First-principles data

At the DFT-r2SCAN level, CaV2O6 (calcium metavanadate) [P-31m, No. 162] shows an electric field gradient V_zz at Ca of -1.22 ×10²¹ V/m², an EFG asymmetry parameter η at the Ca site of 0.00, a magnitude of e²qQ/h at the Ca site of 1.20 MHz, a highest ν_NQR(Ca) of 0.258 MHz, an electric field gradient V_zz at V of -0.72 ×10²¹ V/m² and an EFG asymmetry parameter η at the V site of 0.00.